Calculated properties

| formula | space group | functional | volume per atom [Å3/atom] |
|---|---|---|---|
| MgAl2Si2 | P-3m1 | LAK | 19.1 |
| half-Heusler TiNiGe | F4̄3m | DFT (PBEsol) | 14.6 |
| rhombohedral LaH₂I | R3̄m | rVV10 | 21.0 |
| tetragonal SrCaSe₆ | P4̄ | PET-OMat-S (machine-learned potential) | 25.5 |